Within DFT-r2SCAN, Ag1 Ca1 Mg1 Y1 (space group F-43m) is found to have a lowest optical phonon at the zone centre (negative if imaginary) of 71.39 cm⁻¹.
Within PET-MAD-S 1.6 (machine-learned potential), As2 Ga1 In2 Sb1 (space group I-4m2) is found to have a lowest optical phonon at the zone centre (negative if imaginary) of 44.81 cm⁻¹, a mean lattice thermal conductivity at 300 K of 9.722 W/(m K), a lattice thermal conductivity across the c axis at 300 K of 10.96 W/(m K), a lattice thermal conductivity along the c axis at 300 K of 7.245 W/(m K) and a mean lattice thermal conductivity at 300 K with a single isotope of each element of 9.772 W/(m K).